First-principles data

trigonal InGa2Al3N6 (space group P3m1), Al-site Mg (site 1 of 3), doped with 11.1% magnesium by B3LYP -> computed widest gap in the density of states around EF 2.198 eV, computed gap between the highest occupied and lowest unoccupied levels 0.000 eV
WNbS2Se2 (space group P3m1) by DFT-PBE -> electronic density of states near the Fermi level (within about 0.4 eV) 0.385 states/eV per atom
Si6Ge5Sn (space group P3m1), neutral Si vacancy (site 4 of 6), 36-atom cell by DFT-r2SCAN (remark: doubtful: the moment doesn't fit the electron count, so bands are partly filled on this k-mesh) -> net μ_spin per cell 0.666 μB, maximum local spin moment 0.056 μB
cubic MoRu(110) (space group Pm-3m), d_slab = 6.6 Å by DFT-PBE -> electronic density of states near the Fermi level (within about 0.2 eV) 1.563 states/eV per atom, electron spin polarization in an energy window around EF 11.99 %, maximum local spin moment 0.211 μB
orthorhombic Si4CGe3 (space group Amm2), neutral H at an interstitial site, supercell size: 32 atoms by DFT-PBE -> displacement d_max of the most displaced host atom 1.537 Å
orthorhombic Ba2CuO3 (space group Immm) by vdW-DF-cx -> electronic density of states near the Fermi level (within about 0.4 eV) 0.124 states/eV per atom
monoclinic Sn2ZnO3 (space group P21/m), isolated sheet, 2 ML by HSE03 -> ionization potential 5.23 eV
tetragonal YOF(100), d_slab = 5.7 Å by DFT-PBEsol -> ionization potential 4.69 eV